Computed values

compound  symmetry  system  method  remark  isotropic ⁷³Ge hyperfine constant [MHz]  ⁷³Ge axial hyperfine parameter b (defined by A∥ = a + 2b) [MHz]
zinc-blende SiGe  F-43m  vacancy of Si next to interstitial H, an ordered alloy, charge 0, spin 1/2, about Cs symmetry, nucleus: Ge with 3 Si at 2.39 to 2.40 Å, with the most spin  HSE06 hybrid DFT  the isotropic part lacks core polarization  -155  -21.9
diamond-cubic germanium  Fd-3m, no. 227  interstitial O atom paired with a lattice vacancy (O_i–V_Ge), at the measured lattice, charge -1, spin 1/2, about Cs symmetry, nucleus: Ge with 4 Ge at 2.47 to 2.55 Å, 2.55 Å from the atom with the most spin  r2SCAN on HSE06 geometries  probably depends on the cell's size; sensitive to the k-mesh; the isotropic part lacks core polarization  -33.4  -1.91
low quartz (silica)  -  O vacancy paired with Si-site Ge (V_O–Ge_Si), charge -1, spin 1/2, about C1 symmetry, nucleus: Ge with 3 O at 1.84 to 1.87 Å and 1 Si at 2.62 Å, part of the defect and with the most spin  PBEsol on HSE06 geometries  a lower, rearranged state exists; the isotropic part lacks core polarization  -483  -9.14
rutile germanium dioxide  -  Ge-site Al (Al_Ge), charge 0, spin 1/2, about Cs symmetry, nucleus: Ge with 6 O at 1.83 to 2.02 Å, 2.02 Å from the atom with the most spin  DD-PBE0 on HSE06 geometries  the isotropic part lacks core polarization  5.23  0.18